Simulation summary

HSE06-D3(BJ)//r2SCAN+rVV10 predicts that the etch step (*O)2(*SiCl)SiCl + Cl(g) → (*O)2SiCl2 + *SiCl• (Cl• breaking the Si-Si dimer bond; O inserted in two of its back bonds) on Si(100)-(2×1), with one Cl on each dimer atom (1.18 nm² cell) (remark: not checked against measurements; without the halogen atom's spin-orbit coupling) has a reactant adsorption energy before reaction (negative means binding) of -0.21 eV.
rev-vdW-DF2//r2SCAN+rVV10 gives the etch step (*O)2SiCl2 + HCl(g) → (*O)SiCl3 + *OH (HCl breaking the Si-O back bond; once the site has reacted with 1 HCl) on hydroxylated (101) face of α-cristobalite (SiO2) bearing 4.9 Q³ silanols per nm² (lateral cell size: 1.63 nm²) (remark: not checked against measurements) an E_ads of the reactant (negative if bound) of -0.41 eV, a product energy minus the sum of the isolated reactant energies of 0.65 eV and an energy of reaction from isolated reactants to product at the most favorable site sampled of -0.03 eV.